When complex of one oxygen vacancy and 2 fluorine atoms near the a-Al2O3/a-SiO2 interface (a-SiO2 side of interface 1, d = 1.7 Å) is calculated with HSE (remark: one site in one model; shallow levels aren't counted; includes a wider rearrangement of the stack; its depth differs with its charge), the stable charge with the Fermi level at the VBM of amorphous Al2O3 is 2 e and the stable charge with the Fermi level at the CBM of amorphous Al2O3 is 0.00 e.